DFT results

According to r2SCAN with HSE06 band edges, TaPt₂/CdZnTe₂(001) (remark: this method failed its lab check) has a φBn of 0.80 eV and a φBp of 0.67 eV.

According to r2SCAN+rVV10 with HSE06 band edges, TaN(101̄0) (P6̄2m) deposited on LaYO₃(110) (Pnma) (remark: this method failed a lab check: a barrier's change between two metals on one substrate) has a φBn of 2.43 eV and a φBp of 3.93 eV.

According to r2SCAN+rVV10 with HSE06 band edges, Fm-3m PaN(100) on P21/c ZnAs2(100) (remark: this method failed a lab check: a barrier's change between two metals on one substrate) has a φBn of 0.07 eV and a φBp of 0.81 eV.

At the r2SCAN with hybrid band edges level, the InAlAs₂–Si₀.₇Y₀.₃O₁.₈₅ interface (remark: a learned potential made the glass; this method failed its lab check) shows a CBO (Si₀.₇Y₀.₃O₁.₈₅ relative to InAlAs₂) of 2.525 eV and a VBO (hole barrier) of 3.926 eV.

At the r2SCAN+rVV10 with HSE06 band edges level, ZrIr₃(111) (Pm3̄m) deposited on WSe₂(0001) (P6₃/mmc) (remark: this method failed a lab check: a barrier's change between two metals on one substrate) shows a φBn of 0.40 eV and a φBp of 1.01 eV.

According to r2SCAN+rVV10 with HSE06 band edges, PtSi(100) (Pnma) deposited on SiC₂N₄(111) (Pn3̄m) (remark: this method failed a lab check: a barrier's change between two metals on one substrate) has a φBn of 2.64 eV and a φBp of 2.92 eV.

At the r2SCAN+rVV10 with HSE06 band edges level, monolayer MoSi₂N₄ contacted by Pt(100) (remark: this method failed a lab check: a barrier's change between two contacts, against spectra) shows a φBn of 1.269 eV and a φBp of 1.108 eV.

According to r2SCAN with HSE06 band edges, VNi₂/AlGaN₂(0001̄) (remark: this method failed its lab check) has a φBn of 1.65 eV and a φBp of 2.54 eV.

At the r2SCAN with HSE06 band edges level, ErPt2 on AlGaAs2(001) (remark: this method failed its lab check; 4f levels left out) shows a φBn of 0.50 eV and a φBp of 1.24 eV.

According to r2SCAN with HSE06 band edges, Nb6C5 on 6H-SiC(000-1) (remark: this method failed its lab check) has a φBn of 0.37 eV and a φBp of 2.54 eV.

According to r2SCAN with hybrid band edges, the monolayer MoS₂–Sc₂Si₂O₇ interface (remark: a learned potential made the glass; this method failed its lab check) has a CBO (Sc₂Si₂O₇ relative to MoS₂) of 2.617 eV and a VBO (hole barrier) of 2.756 eV.

At the r2SCAN with HSE06 band edges level, NbAl3 on AlGaAs2(001) (remark: this method failed its lab check) shows a φBn of 0.66 eV and a φBp of 1.08 eV.

According to r2SCAN+rVV10 with HSE06 band edges, Pm-3m CoAl(110) on P21/c As2Se3(010) (remark: this method failed a lab check: a barrier's change between two metals on one substrate) has a φBn of 1.50 eV and a φBp of 0.46 eV.

At the r2SCAN with HSE06 band edges level, Tm on InAs(110) (remark: this method failed a lab check: a barrier's change between two contacts on one III–V crystal; this method failed a lab check: a barrier's change between two nitrides or other such compounds on Si or Ge; 4f levels left out) shows a φBn of -0.46 eV and a φBp of 0.71 eV.

According to r2SCAN+rVV10 with HSE06 band edges, the interface between Ni(001) and K-ended cubic perovskite-structured KMgF₃(001) has a φBn of 5.53 eV.

At the r2SCAN with HSE06 band edges level, ZrNi/AlGaN₂(0001) (remark: this method failed its lab check) shows a φBn of 1.41 eV and a φBp of 2.78 eV.

At the r2SCAN with HSE06 band edges level, YS/AlAs(001) (remark: this method failed its lab check) shows a φBn of 1.41 eV and a φBp of 0.58 eV.

According to r2SCAN with HSE06 band edges, Ni₂In/6H-SiC(0001̄) (remark: this method failed its lab check) has a φBn of 1.22 eV and a φBp of 1.69 eV.

According to r2SCAN with HSE06 band edges, NbGe₂/ZnO(0001) (remark: this method failed its lab check) has a φBn of -0.80 eV and a φBp of 3.30 eV.

According to r2SCAN with HSE06 band edges, NiSi/Si(111), with interfacial Ag (remark: this method failed its lab check) has a φBn of 0.55 eV and a φBp of 0.57 eV.

At the HSE level, Al substituting for Si at the NiSi(001)/Si(001) interface (sheet concentration of 1.12×10¹⁴ atoms/cm²) (remark: this method puts another site lower; an idealized interface; the same calculation in r2SCAN failed its lab check) shows a ΦBn of 0.89 eV and a barrier height for hole injection from the contact of 0.26 eV.

According to r2SCAN+rVV10 with HSE06 band edges, TaTe₂(201̄) (C2/m) deposited on ZrO₂(101) (P4₂/nmc) (remark: this method failed a lab check: a barrier's change between two metals on one substrate) has a φBn of 2.85 eV and a φBp of 2.84 eV.

At the r2SCAN+rVV10 with HSE06 band edges level, monolayer WSe2 on PtTe2 (remark: this method failed a lab check: a barrier's change between two contacts, against spectra) shows a φBn of 0.878 eV and a φBp of 0.871 eV.

At the r2SCAN with HSE06 band edges level, HfSn/BAs(001) (remark: this method failed its lab check) shows a φBn of 1.12 eV and a φBp of 0.64 eV.

At the r2SCAN with HSE06 band edges level, YNi on AlGaN2(000-1) (remark: this method failed its lab check) shows a φBn of 1.03 eV and a φBp of 3.16 eV.

According to r2SCAN+rVV10 with HSE06 band edges, P4/mmm TiAl(001) on I41/amd HfSiO4(100) (remark: this method failed a lab check: a barrier's change between two metals on one substrate) has a φBn of 2.28 eV and a φBp of 5.01 eV.

At the r2SCAN+rVV10 with HSE06 band edges level, Fm-3m ErAs(100) on R-3m RbLaSe2(10-14) (remark: this method failed a lab check: a barrier's change between two metals on one substrate; 4f levels left out) shows a φBn of 1.16 eV and a φBp of 1.71 eV.

According to r2SCAN with HSE06 band edges, Re₃B/c-BN(001) (remark: this method failed its lab check) has a φBn of 3.23 eV and a φBp of 2.55 eV.

At the r2SCAN with HSE06 band edges level, Nb3Ga on BeTe(110) (remark: this method failed its lab check) shows a φBn of 1.84 eV and a φBp of 0.57 eV.

At the r2SCAN with hybrid band edges level, amorphous Nb0.9Zr0.1O2.45 on GaN (remark: a learned potential made the glass; this method failed a lab check: barrier for electrons) shows a CBO (Nb₀.₉Zr₀.₁O₂.₄₅ relative to GaN) of 0.848 eV.

At the r2SCAN with HSE06 band edges level, PdCoO2 on Cd2SeTe(001) (remark: this method failed a lab check: a barrier's change between two contacts on one III–V crystal; this method failed a lab check: a barrier's change between two nitrides or other such compounds on Si or Ge) shows a φBn of 0.31 eV and a φBp of 0.79 eV.

At the r2SCAN with HSE06 band edges level, Ti2AlC on InGaP2(110) (remark: this method failed a lab check: a barrier's change between two contacts on one III–V crystal; this method failed a lab check: a barrier's change between two nitrides or other such compounds on Si or Ge) shows a φBn of 0.70 eV and a φBp of 1.03 eV.